Simulation summary

With DFT (PBEsol), we obtain for silver on the rhodium site (Ag_Rh) in hexagonal Rh6B2Sn3Bi2 (space group P-62m, #189) (on 1 of 12 sublattice sites) a density of states within about 0.4 eV of the Fermi energy of 0.450 states/eV per atom. With DFT (r2SCAN), we obtain for As substituting for S in Ag3SbS2Se2 (space group C2) (1 in 8) a substitution energy of 1.2 eV. Calculations on a (100)-oriented surface of tetragonal PuOF (space group P4/nmm, #129) (slab thickness = 5.9 Å) with SevenNet-l3i5 (machine-learned potential) yield a γ_surf of 0.6 J/m^2. With MACE-MPA-0 (machine-learned potential), we obtain for indium on the gallium site (In_Ga) (site 2 of 3) in orthorhombic AlGa6Sb7 (space group Imm2, #44) (on 1 of 12 sublattice sites) a substitution energy of 0.2 eV. Calculations on Ba2SnGeO6 (space group P21) with DFT (PBEsol) yield a computed band gap of 2.7 eV. Calculations on a neutral Sr-on-Ca antisite (site 3 of 3) in SrCa3Ag4 (space group Pmm2) (32-atom cell) with hybrid DFT (HSE06) yield a density of states within about 0.4 eV of the Fermi energy of 0.466 states/eV per atom. With DFT (PBEsol), we obtain for a (11-20)-oriented surface of trigonal NbZnF6 (space group P312, #149) (slab thickness = 10.0 Å) a γ_surf of 0.7 J/m^2. With DFT (PBEsol), we obtain for tetragonal RuGdSi (space group P4/nmm, #129) an a of 4.167 Å, a unit-cell parameter c of 6.578 Å, a density of 8.327 g/cm3, an average nearest-neighbor distance of 2.601 Å and a shortest nearest-neighbor distance of 2.416 Å. When RuGdSi (P4/nmm) is measured, a = 4.173, c = 6.586 Å (CeFeSi type). Calculations on rhombohedral ZnZr17O18 (space group R3, #146) with hybrid DFT (HSE06) yield a density of states within about 0.4 eV of the Fermi energy of 0.204 states/eV per atom. Calculations on a (10-10)-oriented surface of trigonal Cu3Ag2Co (space group P-3m1, #164) (slab thickness = 9.2 Å) with DFT (r2SCAN) yield a density of states within about 0.2 eV of the Fermi energy of 0.409 states/eV per atom, a DOS spin polarization near E_F of -29.19 % and a highest spin magnetic moment among all atomic sites of 2.011 μB. With OFR2, we obtain for hexagonal Al3Cu2Sc (space group P6/mmm, #191) a density of states within about 0.4 eV of the Fermi energy of 0.310 states/eV per atom. With DFT (r2SCAN), we obtain for tetragonal Pb3NiSr (space group I4mm, #107) a ΔE_f of -0.3 eV per atom. Calculations on titanium on the tantalum site (Ti_Ta) (site 2 of 3) in monoclinic NbTa6N7 (space group Pm, #6) (on 1 of 12 sublattice sites) with DFT (r2SCAN) yield a density of states within about 0.4 eV of the Fermi energy of 0.249 states/eV per atom. With DFT-LDA, we obtain for a free-standing 2D crystal of monoclinic W2STe3 (space group Pm, #6) (layer count 1) (remark: doubtful: it includes the strain energy of another functional's geometry) a ΔE_f of -0.3 eV per atom. Calculations on a (11-20)-oriented surface of rhombohedral InMg2N (space group R-3m, #166) (slab thickness = 4.8 Å) with DFT (r2SCAN) yield a computed band gap of 0.0 eV. Calculations on a neutral zirconium-on-cobalt antisite (Zr_Co) in cubic Cu4CoZr (space group F-43m, #216) (24 atoms per supercell) with mTASK (remark: doubtful) yield a total spin moment per cell of 0.677 μB.